Computed values

| Formula | Case | Theory | Remark | Result |
|---|---|---|---|---|
| monolayer MoTe₂ with an adsorbed Mg_6 cluster | most favorable lying-down configuration | r2SCAN+rVV10 | - | shortest Mg-Mg bond length in the cluster 2.97 Å; shortest distance to a surface Te atom 2.98 Å; total Hirshfeld spin moment of the cluster 0.0 Bohr magnetons; adhesion energy from a single-point free-cluster reference at the supported geometry (positive if bound) 3.04 eV |
| Mg2 cluster adsorbed on clean RuO₂(110) | most favorable lying-down configuration | DFT-PBEsol | the slab's magnetism may be an artefact | shortest Mg-Mg bond length in the cluster 3.33 Å; shortest distance to a surface O atom 2.07 Å; total Hirshfeld spin moment of the cluster 0.0 Bohr magnetons; adhesion energy from a single-point free-cluster reference at the supported geometry (positive if bound) 6.11 eV |
| a 6-atom Mg cluster on Ag(111) | lowest flat-lying form | r2SCAN+rVV10 | - | shortest Mg-Mg bond length in the cluster 3.09 Å; shortest distance to a surface Ag atom 2.65 Å; net Bader charge of the cluster 5.11 e; total Hirshfeld spin moment of the cluster 0.0 Bohr magnetons; adhesion energy from a single-point free-cluster reference at the supported geometry (positive if bound) 8.48 eV |
| supported Mg_5 cluster on bare m-HfO₂(1̄11) | most favorable lying-down configuration | r2SCAN+rVV10 | - | shortest Mg-Mg bond length in the cluster 2.87 Å; shortest distance to a surface O atom 1.94 Å; total Hirshfeld spin moment of the cluster 0.1 Bohr magnetons; adhesion energy from a single-point free-cluster reference at the supported geometry (positive if bound) 5.82 eV |